Simulation summary

AgAlSiTe4 in I-4 / DFT (r2SCAN) / optical dielectric constant calculated with r2SCAN: 7.98
triclinic TiTa₂O₇ in P1̄, elements: metals / hybrid DFT (HSE06) / formation energy E_f of the most favorable swap defect between two different elements: -0.19 eV
Zr8ON8 in P3m1 / DFT (r2SCAN) / computed Eg: 0.00 eV
trigonal Nb₂WRe₅N₁₂ in P321, without spin polarization / DFT (r2SCAN) / atomic volume: 11.3 Å^3/atom
B-Ta₂O₅ / DFT (r2SCAN) / ρ: 8.75 g cm⁻³ / decomposition energy (negative if stable): -112 meV per atom / cohesive energy of the solid: 7.39 eV/atom; vs measured: Ta2O5 (orthorhombic): density = 8.02 g/cm³ (theoretical density); Ta2O5 (rhombic): cohesive energy = 7.1745 eV per atom (0 K)
Cs3Zn3As2P in Cmcm, (110) surface / DFT (r2SCAN) / surface formation energy: 0.33 J/m²
tetragonal Cu₂CdO₄ in I4₁/a / r2SCAN+U+rVV10 / formation energy from the elements: -0.86 eV/atom
rhombohedral Ni₈Cu₃Ga₄Sn₂Ge₂ in R3̄m / DFT (r2SCAN) / formation energy from the elements: -0.21 eV/atom